Computed values

an O vacancy near the interface of nitrided SiO2 on 4H-SiC(11-20) (at a depth of 4.6 Å in amorphous SiO$_{2}$ from interface 1, 2-fold coordinated by Si) was studied in HSE06 (remark: one site in one model; one charge is only metastable; this method missed its lab check; includes rebonding), where its vertical transition level for charge +1 to 0 above the VBM of 4H-SiC equals 3.56 eV, its E$_{relax}$ after vertical transition (+1 → 0) equals 4.78 eV and its mass-weighted displacement ΔQ between charge states +1 and 0 equals 11.2 amu^½ Å.